We ran r2SCAN+rVV10 on CsF4KSn (I4mm, No. 107) and found that its mean Bader charge (Cs) is 0.89 e, its mean Bader charge (K) is 0.89 e, its mean Bader charge (Sn) is 1.57 e and its mean Bader charge (F) is -0.84 e.
When CuFeSb6 (C2/m, No. 12) is calculated with r2SCAN, the mean Bader charge (Fe) is -0.08 e, the mean Bader charge (Cu) is -0.10 e and the mean Bader charge (Sb) is 0.03 e.